Calculated properties

Crystal & Symmetry & Case & Functional & Remark & Result \\
\hline
4H-SiC(11-20) with 1.9 I per nm² adsorbed onto the initially bare surface & - & surface area of 1.07 nm² per cell & r2SCAN+rVV10 & from a provisional projection & mean ICOHP in the starting surface of the carbon–silicon back bonds that remain intact, surface C subsequently bonded to 1 added I -8.53 eV; mean ICOHP of the intact C–Si back bonds after modification, for surface C bonded to 1 added I -7.08 eV \\
amorphous Si3N4 with 4.3 NH2 and 4.3 NH per nm² & - & etch step (*N)3Si(NH2) + HF(g) + NH3(g) → (*N)3SiF + NH3(g) + NH3(g) (HF replacing NH2, with NH3 as the proton's relay), at the Si that starts bonded to N at 1.72, N at 1.75, N at 1.77 and N at 1.77 Å, whose 1.72 Å bond breaks, 1.16 nm² cell & transition-state theory on r2SCAN+rVV10 & this method missed its lab check on barriers; its edge-sharing tetrahedra may be unusually reactive; one patch of a glass that a learned potential made; one site of one small amorphous model; the barrier may be largely the molecule's release from another site; the surface is metastable, as it has a lower form & common logarithm of the rate coefficient in s⁻¹ for crossing the barrier from the adsorbed state at 25 °C -9.5; common logarithm of the rate coefficient in s⁻¹ for crossing the barrier from the adsorbed state at 250 °C 0.1 \\
H2O adsorbed on Mo(110) already carrying 3.6 PF3 adsorbates per square nanometre & - & in-plane cell area 1.12 nm² & RPBE//rev-vdW-DF2 & the same calculation in rev-vdW-DF2 missed its lab check on clean surfaces & binding energy to the surface (negative if bound) -0.53 eV; change in E_ads with respect to the pristine surface (positive = less strongly bound) -0.24 eV \\
HZO & Pc & point defect Co_Hf, polar orthorhombic phase, Hf and Zr in alternate (001) planes, charge +1, spin 1, about C1 symmetry, nucleus: Co with 6 O at 1.85 to 1.95 Å, part of the defect and with the most spin & r2SCAN on HSE06 geometries & transition-metal guests' couplings missed their lab check; a lower, rearranged state exists; the ground state is unsure; the orbital term is left out, and may be large; in a test radical the isotropic part was over 25% off the all-electron value & ⁵⁹Co isotropic hyperfine parameter a -77.9 MHz; anisotropic ⁵⁹Co hyperfine parameter b (A∥ = a + 2b) -51.0 MHz \\
quartz-type germania & - & N_O-Al_Ge complex, charge 0, spin 1, about C1 symmetry, nucleus: Al with 3 O at 1.70 to 1.71 Å and 1 N at 1.97 Å, part of the defect, 1.97 Å from the atom with the most spin & HSE & - & quadrupole coupling constant CQ(²⁷Al) 17.5 MHz; η 0.26; Voronoi spin population of the atom -0.002 electrons; s-orbital spin population in the atom's PAW sphere -0.003 electrons; site-projected net spin of p character (PAW sphere) -0.006 electrons; d contribution to the site's PAW-sphere spin magnetisation 0.001 electrons \\
A-lanthana & - & point defect Ni_La, total magnetization (μB): 4 for q = +1, 3 for q = 0 & DD-r2SCAN & the same atoms are lower as another defect; the host also self-traps holes; such values missed their lab check & vertical emission energy for radiative hole capture at charge state 0 0.18 eV; E_abs for hole photoemission to the valence band from q = +1 (vertical) 2.44 eV \\
amorphous In-Ga-Zn-O (In:Ga:Zn = 3:2:1) & - & Zn atom (bonded to 4 O; 3.75 Å from the defect) at interstitial H (charge -1; as H on metal; nearest metals Ga at 1.5 Å, In at 2.3 Å, Ga at 3.4 Å, Ga at 3.7 Å and Zn at 3.8 Å) & r²SCAN & such values missed their lab check; a learned potential made the glass; usually not the lowest form at this charge; includes a lasting rearrangement of the glass & ⁶⁷Zn quadrupole coupling constant (C_Q) -15.8 MHz; quadrupole asymmetry parameter η 0.15 \\
EtSH adsorbed on Ge(100)-(2×1), with one SH and one H on each dimer, and every SH on the same side of the row & - & molecular adsorption, coverage 0.78 nm⁻² & RPBE-D3//r2SCAN+rVV10 & not checked against measurements & ΔE_ads (negative means binding) -0.40 eV \\
AlN(0001) with three F for every four top Al atoms and adsorbed CO & - & molecular adsorption, coverage 1.00 nm⁻² & RPBE-D3//r2SCAN+rVV10 & not checked against measurements; the slab has an unscreened polarization field; a bond of the surface opens & ΔE_ads (negative means binding) -0.98 eV \\
reaction Ir(CH2CHCHCH2)(Cp)* → Ir(cyclo[CCHCHCHCH])(CH2CHCHCH2)* + H* on Ir(111) precovered with 5.6 CO per nm² & - & in-plane cell area 1.61 nm² & rev-vdW-DF2 & this method missed its lab check on clean surfaces' barriers; the barrier may be too low, as DFT didn't follow the whole path; any barrier to entering the layer is left out & saddle-point energy with respect to the gaseous reactant -0.73 eV \\
polar orthorhombic hafnia & Pca21 & Ti_Hf-F_O complex, charge -1, spin 1, on the O site with 3 Hf at a mean 2.10 Å, about C1 symmetry, nucleus: Ti with 6 O at 2.16 to 2.39 Å and 1 F at 2.20 Å, part of the defect and with the most spin & HSE & the electron may be partly the host's own & Voronoi spin population of the atom 1.675 electrons; s-orbital spin population in the atom's PAW sphere 0.007 electrons; site-projected net spin of p character (PAW sphere) 0.010 electrons; d contribution to the site's PAW-sphere spin magnetisation 1.581 electrons \\
zinc–oxygen bond breaking in Zn(OH)(H2O)2–OIn(OH)2(H2O) on reaction with HCl in water (cluster model of an oxide of indium, gallium, zinc or tin, for example IGZO or ITO) & - & 3 additional explicit water molecules, 1 M preassociated etchant, incoming ligand binds to the metal first & r2SCAN-D4/SMD//B3LYP-D4 & this method missed its lab check; the change with temperature is unreliable; the metal has fewer neighbors than in many solids, so may react far more easily than its film; the metal may hold too few waters; ωB97M-V's barriers on metals are below measured ones; forms with a further bridge, which can be much lower, were left out & log10 k (Eyring, per bond, k in s⁻¹, 80 °C, 1 M preassociated etchant) 6.6 \\
the aqueous equilibrium [Au(C2H3N3)(H2O)3]³⁺ + C2H3N3 ⇌ [Au(C2H3N3)2(H2O)2]³⁺ + H2O & - & ligand, in any protonation state: 1,2,4-triazole & ωB97M-V/SMD//B3LYP-D4 with 12 explicit outer waters plus a DLPNO-CCSD(T) correction found without them & the same calculation in ωB97M-V/SMD missed its lab check; the method's mean absolute error on like measurements is 2.3 log units & decadic logarithm of the complexation constant at 25 °C 10.5 \\
non-crystalline Zn2SiO4 & - & reaction Si-O + NH3 → Si-NH2 + H-O of one molecule with one Si-O bond, single site chosen for a low-energy product: bond length 1.65 Å, Si under attack bound to 4 O, departing O bound to 1 Si and 2 Zn with angles of 119° and 123° to that bond & PBE0-D3(BJ) on r2SCAN+rVV10 geometries & a learned potential made the glass & calculated Eg(Γ) before the molecule arrives 4.85 eV; calculated Eg(Γ) of the cell in the reactant complex 4.74 eV; calculated Γ-point band gap of the cell at the transition state 4.58 eV; calculated cell bandgap at the Γ point after the reaction 4.72 eV \\
Pb single atom on free-standing 1H-phase MoS2 monolayer with one Nb dopant occupying one Mo site & - & - & r2SCAN+rVV10 & not checked against measurements & out-of-plane migration barrier through the layer from the landing site 7.87 eV \\
amorphous In-Zn mixed oxide with a molar In-to-Zn ratio of 1:5 & - & In atom (bonded to 4 O; 3.48 Å from the defect) at an O vacancy (charge 0; the missing O was bonded to 2 In and 2 Zn; nearest metals In at 1.5 Å, Zn at 2.0 Å, In at 2.5 Å, Zn at 2.5 Å and Zn at 3.3 Å) & r²SCAN & not checked against measurements; a learned potential made the glass; includes a lasting rearrangement of the glass; with the core hole its sign may differ & ΔEB(In 1s, initial state) with respect to the pristine-film In average 0.22 eV; initial-state indium 1s core-electron binding energy minus that of the same atom without the defect -0.03 eV \\
Al(CH3)2* → Al(CH3)* + CH3* on Co(0001) & - & - & rev-vdW-DF2 & this method puts whole depositions too far uphill & surface reaction energy ΔE, each adsorbate in its own cell -0.54 eV \\
gallium antimonide & F-43m & constant hydrostatic P = 4 GPa, tension ∥ [111], other σij relaxed, σ and ε referenced to the state under P alone & r²SCAN & - & lowest normal-mode frequency of a small supercell at tensile strain ε = 17.5% (centre-of-mass translations omitted, negative for an unstable mode) 1.57 THz \\
the gas-phase dissociative ionization e⁻ + NbCl5(C2H4) → NbCl5⁺ + C2H4 + 2 e⁻ & - & - & ωB97M-V//ωB97X-D3(BJ) & not checked against measurements & thermodynamic threshold energy at 0 K 10.45 eV \\
rutile TiO2 with 3 Ti replaced by Ta and 1 by Li in a supercell of 16 formula units & - & energetically most favorable arrangement found, stress-free monoclinic cell (Cm), referred to ideal rutile axes with a ≤ b & PBEsol on r2SCAN+rVV10 geometries & this method missed its lab check; the rutile cell can't hold a distortion that may lower it & ion-clamped dielectric constant in the a direction 6.71; high-frequency relative permittivity ε∞ in the b direction 6.71; ε∞ (E ∥ c) 7.84 \\
alpha-Ga2O3 & R-3c & Mn on Ga's site, charge +1, 3 unpaired electrons, no free-carrier scattering, 1e20 defects/cm³, averaged over directions & r2SCAN + T-matrix and Boltzmann transport & this method missed its lab check on dopants that give free carriers; the defect's scattering is probably a little low; leaves out scattering by the defect's spin or reorientation & lattice thermal conductivity (T = 300 K, boundary mean free path Λb = 20 nm) 5.77 W/m·K; lattice thermal conductivity (T = 300 K, boundary mean free path Λb = 100 nm) 8.94 W/m·K; lattice thermal conductivity (T = 300 K, boundary mean free path Λb = 1000 nm) 13.2 W/m·K \\
α-Al2O3 & R-3c & C on Al's site next to Mg on Al's site, charge +1, spin 1/2, about C1 symmetry & DD-PBE0 on HSE06 geometries & - & integrated spin density summed over all Al sites -0.01 electrons; integrated spin density summed over all C sites 0.00 electrons; integrated spin density summed over all Mg sites 0.00 electrons; integrated spin density summed over all O sites 1.01 electrons \\
diamond cubic silicon & Fd-3m & Pt_Si-Bi_Si complex, charge 0, spin 1/2, about Cs symmetry, nucleus: Pt with 3 Si at 2.31 to 2.33 Å and 1 Bi at 2.65 Å, part of the defect and with the most spin & DD-PBE0 on HSE06 geometries & transition-metal guests' couplings missed their lab check; the ground state is unsure; much of the isotropic part may be the PAW potential's error; the orbital term is left out, and may be large & isotropic ¹⁹⁵Pt hyperfine coupling constant A_iso 1716 MHz \\
aqueous conversion of [Fe(NO3)2(H2O)3] (pentagonal bipyramidal, quintet, ligand bound by 4 O) to [Fe(NO3)2(H2O)2] (octahedral, quintet, ligand bound by 4 O) & - & balanced by liquid water; ligand, in any protonation state: nitrate & PBE0-D3(BJ)/SMD//B3LYP-D4 with no outer waters & not checked against measurements & Gibbs energy change under standard-state conditions at 25 °C 14.6 kJ mol⁻¹ \\
α-cristobalite SiO2(101) with 2.4 OSiMe3 and 2.4 OH per nm² & - & band of the Hf-Cl stretch of Cl bonded to Hf (2 modes per cell) at the reacting site after the step O-H* + HfCl4 → O-HfCl3* + HCl, 1.6 nm² cell & rev-vdW-DF2 & not checked against measurements; one of several forms of this termination; the product may have lower forms; less sure, as it couples to atoms that were held & IIR per cell (E ⊥ surface) 1.9 km/mol \\
amorphous In-Ga-Zn-O (In:Ga:Zn = 2:3:1) & - & O atom (bonded to 2 In and 1 Ga; 3.94 Å from the defect) at interstitial H (charge -1; as H on metal; nearest metals In at 1.9 Å, In at 1.9 Å, In at 2.8 Å, Ga at 3.0 Å and Ga at 3.1 Å) & r²SCAN & such values missed their lab check; a learned potential made the glass; usually not the lowest form at this charge; includes a lasting rearrangement of the glass & ¹⁷O QCC (C_Q) 3.70 MHz; quadrupole asymmetry parameter η 0.44 \\
reaction 3 Rh(acac)3(g) + 4/3 Si3H8(g) → Rh3Si4(s) + 9 CH3CCH(g) + 9 CH2CO(g) + 5/6 H2(g) + 9 H2O(g) & - & acac: acetylacetonate & ωB97M(2) with measured sublimation enthalpies and rev-vdW-DF2's formation energy of the solid & the same calculation in ωB97M-V missed its lab check & ΔH(298 K) of reaction 18.66 eV \\
PF* → F* + P* on Al-terminated NiAl(100) & - & - & RPBE//rev-vdW-DF2 & no saddle, as the path falls straight to the products & activation energy along the proposed path, from the adsorbed reactant 0.32 eV \\
m-zirconium dioxide & - & H_i-La_Zr complex, charge +1, spin 1/2, about C1 symmetry, nucleus: Zr with 7 O at 2.03 to 2.32 Å, 3.95 Å from the atom with the most spin & DD-PBE0 on HSE06 geometries & a lower, rearranged state exists; the isotropic part is numerically unsure by about 3 MHz; the isotropic part lacks core polarization & isotropic hyperfine parameter a for zirconium-91 -7.62 MHz \\
Al3Hf & I4/mmm & unsupported 1.99-nm-thick nanosheet with (001) faces, made, D022-ordered, 9-monolayer slab, Al termination at both surfaces & PBEsol on rescaled r2SCAN geometries & - & Fermi-level DOS per atom 0.390 states/(eV atom) \\
iridium monosilicide & Pnma & unsupported 1.94-nm-thick nanosheet with (100) faces, made, 21 atomic planes, both surfaces ending in Si 1.00 Å above the adjacent Ir plane as cut, current in the [010] direction at 300 K, from atomic-sphere projections & r²SCAN & - & relative contribution of atomic layer 7 from the top (silicon) to the ballistic conductance 0.6 %; relative contribution of atomic layer 8 from the top (iridium) to the ballistic conductance 12.9 %; relative contribution of atomic layer 9 from the top (silicon) to the ballistic conductance 0.5 %; relative contribution of atomic layer 10 from the top (silicon) to the ballistic conductance 0.5 %; relative contribution of atomic layer 11 from the top (iridium) to the ballistic conductance 13.0 % \\
amorphous Ga-Zn oxide (Ga:Zn = 1:1) & - & Zn atom (bonded to 4 O; 2.88 Å from the defect) at an O vacancy holding one H (charge +1; as H on metal; the missing O was bonded to 1 Ga and 2 Zn; nearest metals Ga at 1.7 Å, Zn at 2.0 Å, Zn at 2.2 Å, Zn at 2.9 Å and Zn at 3.8 Å) & r²SCAN & such values missed their lab check; a learned potential made the glass & ⁶⁷Zn quadrupole coupling constant (C_Q) 28.0 MHz; quadrupole asymmetry parameter η 0.50 \\